At the r²SCAN level, SnTiO3 [Amm2] (at 2.5 GPa) shows an effective mass of electrons of 1.02 m0.

According to LAK, WAl5 [P6322] (+1.6% uniaxial strain along [0001]) has an atomic volume of 15.3 A^3/atom.

According to GGA-PBEsol, NiAs-type NiTe ((0001)-plane biaxial strain: -0.5%) has a lowest zone-center optical phonon frequency (negative if imaginary) of 105.5 cm-1.

According to LDA, Al2 N1 P1 [No. 156] ((0001)-plane biaxial strain: -0.5%) has a strain-induced change in total energy of 0.508 meV per atom and a direction-averaged in-plane stress σ_ip (positive for tension) of -1.161 GPa.

At the GGA-PBEsol level, antiperovskite La3InC shows a D(E) averaged from about 0.2 eV below to about 0.2 eV above E_F of 0.730 states/eV per atom.

According to GGA-PBE, ordered Ge0.375Si0.625 [No. 38] ((100)-plane biaxial strain: +2%) has an atomic volume of 22.3 A^3/atom.

According to GGA-PBEsol, Cs2 H6 Mn1 Tl1 [No. 225] has a total magnetic moment per atom of 0.36 μB/atom.

According to EAM (force field), Pt3Au5 [P4mm] has a polycrystalline shear modulus in the Voigt-Reuss-Hill approximation of 32.80 GPa, a Young's modulus (Voigt–Reuss–Hill average) of 92.80 GPa, an elastic stiffness coefficient c11 of 266.6 GPa, an elastic stiffness coefficient c12 of 145.7 GPa, an elastic stiffness coefficient c13 of 162.9 GPa and an elastic stiffness coefficient c33 of 185.8 GPa.